Simulation summary

According to PET-OMat-S (machine-learned potential), tetragonal Ti5In2Bi (I4/mmm) has a Voigt–Reuss–Hill shear modulus of 41.18 GPa, a polycrystalline Young's modulus (Hill) of 108.5 GPa, a C11 of 129.3 GPa, a C12 of 83.15 GPa, a C13 of 86.94 GPa and a C33 of 116.2 GPa.
At the HSE06 level, the (110) surface of TiTaMo2 (P4mm) (4.4 Å film) shows a calculated bandgap of 0.00 eV.
At the PBEsol level, the (100) tetragonal GdPtSi surface (I41md) (8.2 Å film) shows an electronic DOS in a window of about ±0.2 eV centered on the Fermi energy of 0.792 states/eV per atom, a spin polarization near the Fermi level of -3.98 % and a highest spin magnetic moment among all atomic sites of 6.998 μB.
According to r2SCAN+D3(BJ)-ATM, rhombohedral Ti2Pd2Sn (R-3m) has a mean atomic volume of 16.5 Å³ per atom.
According to HSE06, a (110) film of Mn2Fe3Co2 (about 11 Å thick (on the ordered crystal's own axes)) has an electronic DOS in a window of about ±0.2 eV centered on the Fermi energy of 0.296 states/eV per atom, a spin polarization near the Fermi level of -13.69 % and a highest spin magnetic moment among all atomic sites of 3.648 μB.
At the LDA level, the (110) tetragonal Sc3Zr surface (P4/mmm) (9.0 Å film) shows an electronic DOS in a window of about ±0.2 eV centered on the Fermi energy of 1.725 states/eV per atom.
According to TM, a neutral vacant platinum site (Va_Pt) (next to 3 Ca and 6 Ge) in trigonal CaPtGe (P31m) (27-atom cell, from the pure elements) (remark: doubtful: it includes the strain energy of another functional's geometry) has an E_f of 2.32 eV.
According to PBEsol, antimony substituting for cadmium (Sb_Cd) (site 1 of 3) in triclinic Cd3In2GeO8 (P1) (1 in 6) has a lattice parameter a of 3.373 Å, a unit-cell edge length b of 6.418 Å, a c lattice constant of 9.203 Å, an average distance from the impurity site to the 4 nearest atoms of 2.155 Å and a volume change per atom of 1.560 %.